Calculated properties

1. c-boron nitride, K in an interstitial position: HSE06 minimum K–B interatomic distance in charge state +1 1.60 Å